Simulation summary

## near-interface O vacancy in a-SiO2/β-Ga2O3(010), distance to interface 1 = 5.8 Å, in a-SiO2, Si coordination number 2
r2SCAN results
remark: one site in one model; shallow levels aren't counted; includes a wider rearrangement of the stack
ground-state charge q at the p-type limit (EF = VBM) of β-Ga2O3: 2 e
stable charge state at EF = CBM of β-Ga2O3: 0.00 e

## surface step Al(Me-amd)(C2H5)* → Al(C2H5)* + Me-amd* on the Al/Ru-terminated RuAl(110) surface, Me-amd: N,N'-dimethylacetamidinate
r2SCAN+rVV10//rev-vdW-DF2 results
remark: the same calculation in rev-vdW-DF2 missed its lab check; the slab's lower magnetic state isn't used
reaction barrier measured from the adsorbed reactant: 0.32 eV

## gaseous BMe(NEt2), name: (diethylamido)(methyl)boron
G0W0@ωB97X-D3(BJ)//ωB97X-D3(BJ) results
remark: not checked against measurements
electron binding energy of occupied level 7, numbered downward from the highest with degenerate levels taken together: 13.9 eV
electron binding energy of occupied level 8, numbered downward from the highest with degenerate levels taken together: 14.0 eV
electron binding energy of occupied level 9, numbered downward from the highest with degenerate levels taken together: 14.4 eV
electron binding energy of occupied level 10, numbered downward from the highest with degenerate levels taken together: 15.1 eV
electron binding energy of occupied level 11, numbered downward from the highest with degenerate levels taken together: 16.3 eV
electron binding energy of occupied level 12, numbered downward from the highest with degenerate levels taken together: 17.2 eV

## H2O2* → 2 OH* on Cl-precovered Rh(111) (6.0 Cl/nm²), simulation cell of 1.01 nm² in the surface plane
RPBE//rev-vdW-DF2 results
remark: not checked against measurements; an adsorbed state may be short-lived
ΔEr (each adsorbed species calculated separately): -1.92 eV